Simulation summary

## carbon diffusion along the Σ5 (310)[001] symmetric tilt grain boundary in fcc copper
RPBE results
remark: the same calculation in r2SCAN missed its lab check
substitutional C energy relative to the most stable C site there: 0.81 eV
energy of the C interstitial relative to the lowest-energy C configuration there: 0.00 eV

## C migration in bulk fcc Au
PBEsol results
remark: the same calculation in r2SCAN missed its lab check
substitutional C energy relative to the most stable C site there: 0.79 eV
energy of the C interstitial relative to the lowest-energy C configuration there: 0.00 eV